Calculated properties

| Compound | Space group | System | Functional | Result |
|---|---|---|---|---|
| TaHfCN | #160 | - | DFT (PBEsol) | density 14.26 g/cm3; average nearest-neighbor distance 2.219 angstrom; lattice constant a 3.163 angstrom; c-axis lattice parameter 15.54 angstrom; mean bond length between the Hf site and its 6 nearest neighbours 2.257 angstrom |
| WMoS4 | - | sheet, εxx = +2%, other strain components zero, x ∥ shortest lattice vector | revPBE | valence band maximum below the vacuum level 5.74 eV |